Simulation summary

formula  case  functional  remark  result
the aqueous equilibrium [NbO(OH)3(H2O)2] + C5H8O2 ⇌ [NbO(C5H7O2)(OH)2(H2O)] + 2 H2O  ligand, in any protonation state: acetylacetonate  PBE0-D3(BJ)/SMD//B3LYP-D4 with 12 explicit outer waters  not checked against measurements, and ωB97M-V/SMD's mean absolute error on binding constants is 1.8 log units  base-10 logarithm of the equilibrium constant at 25 °C 8.8
reaction [Hf(OH)4(H2O)2] + HSO3⁻ + H⁺ ⇌ [Hf(SO3)(OH)2(H2O)3] + H2O in aqueous solution  ligand, in any protonation state: sulfite  LC-ωPBE-D3(BJ)/SMD//B3LYP-D4 with no outer waters and a literature proton hydration energy  not checked against measurements, and ωB97M-V/SMD's mean absolute error on binding constants is 8.1 log units  base-10 logarithm of the equilibrium constant at 25 °C 11.5
complexation of aqueous [VO(OH)3] by C2H5NO2 to form [VO2(C2H4NO2)(H2O)] with loss of H2O  ligand, in any protonation state: glycinate  r2SCAN-D4/SMD//B3LYP-D4 with no outer waters  not checked against measurements, and ωB97M-V/SMD's mean absolute error on binding constants is 8.1 log units  base-10 logarithm of the equilibrium constant at 25 °C -0.8
aqueous equilibrium [GeCl2(OH)2(H2O)] + Cl⁻ + H⁺ ⇌ [GeCl3(OH)] + 2 H2O  -  r2SCAN-D4/SMD//B3LYP-D4 with no outer waters and a literature proton hydration energy  not checked against measurements, and ωB97M-V/SMD's mean absolute error on binding constants is 8.1 log units  base-10 logarithm of the equilibrium constant at 25 °C 5.4
the aqueous equilibrium [Ge(C6H4O2)(OH)2(H2O)] + C6H6O2 ⇌ [Ge(C6H4O2)2(H2O)2] + H2O  ligand, in any protonation state: catecholate  PBE0-D3(BJ)/SMD//B3LYP-D4 with 12 explicit outer waters  not checked against measurements, and ωB97M-V/SMD's mean absolute error on binding constants is 1.8 log units  base-10 logarithm of the equilibrium constant at 25 °C 6.0
the aqueous equilibrium [SiO(OH)3]⁻ + C3H4O4 ⇌ [Si(C3H2O4)(OH)3]⁻ + H2O  ligand, in any protonation state: malonate  r2SCAN-D4/SMD//B3LYP-D4 with 12 explicit outer waters  not checked against measurements, and ωB97M-V/SMD's mean absolute error on binding constants is 1.8 log units  base-10 logarithm of the equilibrium constant at 25 °C 0.8
aqueous equilibrium [MoO3(OH)]⁻ + C6H5NO2 ⇌ [MoO3(C6H4NO2)(H2O)]⁻  ligand, in any protonation state: picolinate  LC-ωPBE-D3(BJ)/SMD//B3LYP-D4 with no outer waters  not checked against measurements, and ωB97M-V/SMD's mean absolute error on binding constants is 8.1 log units  base-10 logarithm of the equilibrium constant at 25 °C 0.7
formation of [VOF4(H2O)]⁻ and H2O from [VOF3(OH)(H2O)]⁻ and HF in aqueous media  -  r2SCAN-D4/SMD//B3LYP-D4 with 12 explicit outer waters  not checked against measurements, and ωB97M-V/SMD's mean absolute error on binding constants is 1.8 log units  base-10 logarithm of the equilibrium constant at 25 °C 3.4
reaction [Zr(OH)2(H2O)6]²⁺ + H2O2 ⇌ [Zr(O2)(H2O)6]²⁺ + 2 H2O in aqueous solution  ligand, in any protonation state: peroxide  ωB97M-V/C-PCM//B3LYP-D4 with no outer waters  not checked against measurements, and ωB97M-V/SMD's mean absolute error on binding constants is 8.1 log units  base-10 logarithm of the equilibrium constant at 25 °C 2.9
the aqueous equilibrium [SiO(OH)3]⁻ + C2H6O2 ⇌ [SiO(C2H5O2)(OH)2]⁻ + H2O  ligand, in any protonation state: ethylene glycol  ωB97M-V/SMD//B3LYP-D4 with 12 explicit outer waters  not checked against measurements, and ωB97M-V/SMD's mean absolute error on binding constants is 1.8 log units  base-10 logarithm of the equilibrium constant at 25 °C 0.1; ΔG° of reaction at 25 °C -0.7 kJ/mol
the aqueous equilibrium [MoO2(H3SiO4)(OH)(H2O)2] + H4SiO4 ⇌ [MoO2(H3SiO4)2(H2O)2] + H2O  ligand, in any protonation state: silicate  r2SCAN-D4/SMD//B3LYP-D4 with 12 explicit outer waters  not checked against measurements, and ωB97M-V/SMD's mean absolute error on binding constants is 1.8 log units  base-10 logarithm of the equilibrium constant at 25 °C -0.6
exchange equilibrium [MoO3(O2)]^2- + H2O2 <=> [MoO2(O2)2]^2- + H2O in aqueous medium  ligand, in any protonation state: peroxide  PBE0-D3(BJ)/SMD//B3LYP-D4 with 12 explicit outer waters  not checked against measurements, and ωB97M-V/SMD's mean absolute error on binding constants is 1.8 log units  base-10 logarithm of the equilibrium constant at 25 °C 5.5
aqueous equilibrium [Sb(OH)4]⁻ + C2H2O4 ⇌ [Sb(C2O4)(OH)2]⁻ + 2 H2O  ligand, in any protonation state: oxalate  DLPNO-CCSD(T)/CBS//B3LYP-D4 plus ωB97M-V/SMD solvation with no outer waters  not checked against measurements, and ωB97M-V/SMD's mean absolute error on binding constants is 8.1 log units  base-10 logarithm of the equilibrium constant at 25 °C 19.9
the aqueous equilibrium [Sb(OH)3] + HF ⇌ [SbF(OH)2(H2O)]  -  ωB97M-V/SMD//B3LYP-D4 with no outer waters  not checked against measurements, and ωB97M-V/SMD's mean absolute error on binding constants is 8.1 log units  base-10 logarithm of the equilibrium constant at 25 °C 5.3; ΔG° of reaction at 25 °C -30.2 kJ/mol
complexation of aqueous [MoO2(OH)2(H2O)] by C2H5NO2 to form [MoO2(C2H4NO2)(OH)(H2O)] with loss of H2O  ligand, in any protonation state: acetohydroxamate  r2SCAN-D4/SMD//B3LYP-D4 with no outer waters  not checked against measurements, and ωB97M-V/SMD's mean absolute error on binding constants is 8.1 log units  base-10 logarithm of the equilibrium constant at 25 °C 7.2
the aqueous equilibrium [TeO(OH)5]⁻ + C2H2O4 ⇌ [TeO(C2O4)(OH)3]⁻ + 2 H2O  ligand, in any protonation state: oxalate  ωB97M-V/SMD//B3LYP-D4 with 12 explicit outer waters plus a DLPNO-CCSD(T) correction found without them  not checked against measurements, and ωB97M-V/SMD's mean absolute error on binding constants is 1.8 log units  base-10 logarithm of the equilibrium constant at 25 °C 2.6
ligand exchange [VO2(H2O)4]⁺ + H2O2 → [VO(O2)(H2O)4]⁺ + H2O in water  ligand, in any protonation state: peroxide  ωB97M-V/SMD//B3LYP-D4 with 12 explicit outer waters  not checked against measurements, and ωB97M-V/SMD's mean absolute error on binding constants is 1.8 log units  base-10 logarithm of the equilibrium constant at 25 °C 6.7; ΔG° of reaction at 25 °C -38.5 kJ/mol
reaction of [SbCl2(OH)(H2O)] with H⁺ and Cl⁻ in water to give [SbCl3(H2O)] and H2O  -  ωB97M-V/SMD//B3LYP-D4 with 12 explicit outer waters plus a DLPNO-CCSD(T) correction found without them  not checked against measurements, and ωB97M-V/SMD's mean absolute error on binding constants is 1.8 log units  base-10 logarithm of the equilibrium constant at 25 °C -0.6
formation of [MoOF4(H2O)]⁻ and H2O from [MoOF3(OH)(H2O)]⁻ and HF in aqueous media  -  ωB97M-V/C-PCM//B3LYP-D4 with no outer waters  not checked against measurements, and ωB97M-V/SMD's mean absolute error on binding constants is 8.1 log units  base-10 logarithm of the equilibrium constant at 25 °C 6.7
aqueous-phase ligand substitution ([CrO3(OH)]⁻ + Cl⁻ + H⁺ ⇄ [CrO3Cl]⁻ + H2O)  -  DLPNO-CCSD(T)/CBS//B3LYP-D4 plus ωB97M-V/SMD solvation with no outer waters and a literature proton hydration energy  not checked against measurements, and ωB97M-V/SMD's mean absolute error on binding constants is 8.1 log units; a large T1 diagnostic  base-10 logarithm of the equilibrium constant at 25 °C 12.3
reaction of [Ge(OH)6]²⁻ with C6H8O7 in water to give [Ge(C6H4O7)(OH)2(H2O)]²⁻ plus 3 H2O  ligand, in any protonation state: citrate  ωB97M-V/C-PCM//B3LYP-D4 with no outer waters  not checked against measurements, and ωB97M-V/SMD's mean absolute error on binding constants is 8.1 log units  base-10 logarithm of the equilibrium constant at 25 °C 31.8
the aqueous equilibrium [NbOF3(H2O)2] + HF ⇌ [NbF4(OH)(H2O)] + H2O  -  r2SCAN-D4/SMD//B3LYP-D4 with 12 explicit outer waters  not checked against measurements, and ωB97M-V/SMD's mean absolute error on binding constants is 1.8 log units; a species often fell apart among outer waters  base-10 logarithm of the equilibrium constant at 25 °C 0.7
reaction of [WO2(OH)2(H2O)2] with C6H8O7 in water to give [WO(C6H6O7)(OH)2] and 3 H2O  ligand, in any protonation state: citrate  r2SCAN-D4/SMD//B3LYP-D4 with no outer waters  not checked against measurements, and ωB97M-V/SMD's mean absolute error on binding constants is 8.1 log units  base-10 logarithm of the equilibrium constant at 25 °C 8.1
aqueous equilibrium [ZrCl(OH)(H2O)6]²⁺ + Cl⁻ + H⁺ ⇌ [ZrCl2(H2O)6]²⁺ + H2O  -  ωB97M-V/SMD//B3LYP-D4 with 12 explicit outer waters plus a DLPNO-CCSD(T) correction found without them  not checked against measurements, and ωB97M-V/SMD's mean absolute error on binding constants is 1.8 log units  base-10 logarithm of the equilibrium constant at 25 °C -1.5